| Compound | Symmetry | Method | Compression modulus [GPa] |
|---|---|---|---|
| ZrTaGe2 | Pmmm | PET-OMAD-S (machine-learned potential) | 142 |